First-principles data

RPBE run on Co1 Ga1 Sc1(101) surface (Pnma) finished: adsorption energy of N by RPBE = -1.16 eV
r2SCAN meta-GGA run on Ag4 As1 Hg4 O16 V3 (P2) finished: density = 7.05 g/cm³, energy above competing phases = 2 meV/atom, cohesive energy = 4.01 eV/atom
r2SCAN meta-GGA run on Ba1 O9 Te3(101) surface (P21/m), atoms: as cut finished: semilocal ionisation energy = 2.70 eV, semilocal electron affinity = 0.17 eV
HSE06 hybrid DFT run on Ag1 B1 O2 (Cc) finished: theoretical band gap = 2.77 eV
HSE06 hybrid DFT run on As2 In1 O6 (P21/c) finished: theoretical band gap = 4.03 eV
r2SCAN+rVV10 run on Ag1 Cu4 O5 (I4/m) finished: shear modulus = 36 GPa, Young's modulus = 99 GPa
HSE06 hybrid DFT run on Na1 O3 Ta1 (R-3) finished: theoretical band gap = 6.34 eV [measured: Na1 O3 Ta1 (perovskite, Pnma): band gap = 4.0 eV (approximate)]
r2SCAN meta-GGA run on Ga1 Ge1 Pt2 (Pmc21) finished: bulk modulus = 150 GPa